r²SCAN+rVV10 predicts that the band of the Si-O stretch of OH bonded to Si (mixed with the motion of the slab's own bonds; the higher in wavenumber of 2 such; 2 modes per cell) at the reacting site before the step O-H* + O-Hf(C5H5)(NMe2)2* → (O)2Hf(C5H5)(NMe2)* + HNMe2 (earlier: HfCp(NMe2)3 binds at O-H and loses NMe2 as HNMe2) on a-SiO$_2$ surface at a coverage of 4.1 OH/nm² (lateral cell size 1.5 nm²) (remark: not checked against measurements; one small patch, and a learned potential made the glass) has an integrated IR absorption intensity per cell, polarised along the surface normal of 360 km/mol.